DFT results

| Formula | Symmetry | Case | Theory | Remark | Result | measured |
|---|---|---|---|---|---|---|
| C$_6$H$_{16}$O$_4$P$_2$ | P$\bar{1}$ | at 2 GPa | HSE06+D3 | doubtful | hole mass (harmonic mean over directions) 1.316 m_e | - |
| HgAg$_2$GeS$_2$Te$_2$ | Ama2 | - | r²SCAN | - | energy relative to the Fmm2 order 6.653 meV/atom | - |
| ZnSn$_2$MgO$_4$ | Imm2 | - | r²SCAN+D3(BJ) | - | mean electron mass 0.27 electron masses | - |
| TiIn2AlO6 | R3 | - | r²SCAN-L | - | density of states within about 0.2 eV of the Fermi level 0.449 states/eV per atom; spin polarisation near the Fermi level 93.88 %; largest spin moment on one atom 0.765 μB | - |
| Mg$_2$GeO$_4$ | I4/mmm | at 16 GPa | HSE | - | lattice constant a 3.563 Å; lattice constant c 10.42 Å; density 4.650 g/cm³; mean distance to the nearest neighbour 1.814 Å; mean distance from the Mg site to its first shell of neighbours 1.864 Å | Mg2GeO4 (orthorhombic, Pnma) at ambient pressure: density = 4.02 g/cm³ |
| ScGe$_2$ | C2/m | - | HSE | doubtful: it includes the strain energy of another functional's geometry | energy of formation -0.40 eV per atom | - |
| Ca$_3$Sr$_2$Ba | P4/mmm | +1% biaxial strain in the (100) plane | r²SCAN | - | lattice constant c 13.70 Å; density 2.340 g/cm³; mean distance to the nearest neighbour 4.028 Å; shortest distance from Sr to its first shell of neighbours 4.003 Å; longest distance from Sr to its first shell of neighbours 4.804 Å; strain normal to the (100) plane -1.901 % | - |
| WMoGeSi3 | P4mm | - | r²SCAN | - | density of states within about 0.2 eV of the Fermi level 0.077 states/eV per atom | - |
| CrVAs2 | No. 26 | - | HSE | - | energy of formation -0.15 eV per atom | - |
| BaMg3Ge8O20 | Pm | - | GGA-PBEsol | - | onset of strong absorption (10 per μm) 4.170 eV; reflectance at 589 nm 12.55 %; refractive index at 589 nm 2.097; extinction coefficient at 589 nm 0.000; refractive index at 193 nm 2.157; extinction coefficient at 193 nm 0.616 | - |
| Mg$_2$Na$_2$AsP | P$\bar{4}$m2 | on the lattice of Na2Cd2AsP | HSE | - | calculated smallest direct gap 1.859 eV; hole mass (harmonic mean over directions) 0.330 m_e | - |
| Li$_4$Sc$_3$Si$_4$ | Immm | - | PET-OMat-S (machine-learned potential) | - | bulk modulus 72 GPa | - |
| Zr$_3$Mg$_5$ | I4/mmm | -3% biaxial strain in the (001) plane | MS-PBEl | - | volume 21.9 Å³ per atom | - |
| NaHS | P2$_1$/m | on the lattice of NaHSe | HSE | - | calculated smallest direct gap 3.945 eV | - |
| NbB$_2$ | P6/mmm | on the lattice of WB2 | MACE-MPA-0 (machine-learned potential) | - | bulk modulus 315 GPa | - |
| ScHf2Fe9 | R-3m | +4.5% biaxial strain in the (0001) plane | OFR2 | - | calculated band gap 0.00 eV | - |
| Pt$_2$TiSi$_6$ | P$\bar{3}$m1 | - | vdW-DF-C09 | - | density of states within about 0.2 eV of the Fermi level 0.414 states/eV per atom | - |
| ZrMoSe$_3$Te | Pm | - | LDA | - | calculated band gap 0.00 eV | - |
| NiFe$_{13}$ | Amm2 | +1.5% biaxial strain in the (100) plane | r²SCAN | doubtful: it relaxed to a cell whose proportions differ from the given one's by over 8% | net moment 2.67 μB per atom | - |
| Al$_2$B$_3$N$_3$As$_2$ | R3m | - | rev-vdW-DF2 | - | density of states within about 0.2 eV of the Fermi level 0.128 states/eV per atom | - |
| Ni$_4$HfS$_4$ | I$\bar{4}$2m | -0.5% biaxial strain in the (110) plane | r²SCAN+rVV10 | - | density of states within about 0.2 eV of the Fermi level 0.808 states/eV per atom; energy relative to the unstrained cell 0.395 meV/atom; mean in-plane stress, positive in tension -0.671 GPa | - |
| TmLiSe$_2$ | R$\bar{3}$m | - | SevenNet-l3i5 (machine-learned potential) | - | volume 22.8 Å³ per atom | - |
| Ni$_5$Si | Pmmn | no spin | HSE | - | density of states within about 0.4 eV of the Fermi level 0.670 states/eV per atom | - |
| TiCsSe$_2$ | C2/c | - | r²SCAN | doubtful | hole mass (harmonic mean over directions) 4.001 m_e | - |